First-principles data

Task: estimate the r²SCAN+SOC result for a 2D slab of PdZrWSe6 in Cm, no. 8 (1 ML).
Answer: density of electronic states g(E) within roughly 0.2 eV on either side of the Fermi level 0.269 states/eV per atom

Task: estimate the DFT-HSE06 result for a (010)-oriented BaCo2Ga5 surface in Immm, no. 71 (17.2 Å slab).
Answer: density of electronic states g(E) within roughly 0.2 eV on either side of the Fermi level 0.337 states/eV per atom

Q: What does optB88-vdW give for a (110)-oriented Ir2ZnAl surface in Fm-3m, no. 225 (6.3 Å slab) (remark: doubtful)?
A: The density of electronic states g(E) within roughly 0.2 eV on either side of the Fermi level is 0.687 states/eV per atom.

Q: What does DFT-HSE06 give for the (110) surface of Ta2NbRu in Fm-3m (11.3 Å film)?
A: The density of electronic states g(E) within roughly 0.2 eV on either side of the Fermi level is 0.621 states/eV per atom.

Q: What does DFT-HSE06 give for a (100)-oriented ScGeO surface in P4/nmm, no. 129 (7.4 Å slab)?
A: The density of electronic states g(E) within roughly 0.2 eV on either side of the Fermi level is 0.239 states/eV per atom.

Task: estimate the DFT (LDA) result for Ir8Pd in I4/mmm, no. 139.
Answer: density of electronic states g(E) within roughly 0.2 eV on either side of the Fermi level 1.062 states/eV per atom

Q: What does DFT-PBEsol give for ZrMnPt2 in I-4m2, no. 119?
A: The density of electronic states g(E) within roughly 0.2 eV on either side of the Fermi level is 0.472 states/eV per atom, the average electron speed at the Fermi level is 4.282 10⁵ m/s, the spin polarisation near the Fermi level is -44.76 %, the arithmetic mean of the Voigt and Reuss shear moduli is 78.27 GPa, the Hill Young's modulus EH is 207.5 GPa and the second-order elastic constant C11 is 280.1 GPa.

Task: estimate the r²SCAN+rVV10 result for YNi2In in P63/mmc, no. 194.
Answer: density of electronic states g(E) within roughly 0.2 eV on either side of the Fermi level 0.674 states/eV per atom

Task: estimate the DFT-HSE06 result for a (10-10)-oriented Nb6CN2 surface in P-31m, no. 162 (9.2 Å slab).
Answer: density of electronic states g(E) within roughly 0.2 eV on either side of the Fermi level 0.489 states/eV per atom

Q: What does DFT-HSE06 give for CaMg5Cu2 in Immm, no. 71?
A: The density of electronic states g(E) within roughly 0.2 eV on either side of the Fermi level is 0.398 states/eV per atom.

Task: estimate the DFT-r2SCAN result for a slab model of the (010) surface of Ru3Ga2Al (t_film ≈ 13 Å, surface ∥ parent {110}_cubic, outermost Ga → Ge).
Answer: density of electronic states g(E) within roughly 0.2 eV on either side of the Fermi level 0.753 states/eV per atom

Task: estimate the DFT-r2SCAN result for a (110)-oriented ScAuAg surface in I4mm, no. 107 (12.4 Å slab).
Answer: density of electronic states g(E) within roughly 0.2 eV on either side of the Fermi level 0.511 states/eV per atom